Calculated properties

AlB3As4 (R3m) was studied in GGA-PBEsol, where its volume equals 15.6 Å³/atom.
Within GGA-PBEsol, Sr$_{2}$ZrTiO$_{6}$ (C2/m) is found to have an elastic Debye temperature of 498.7 K.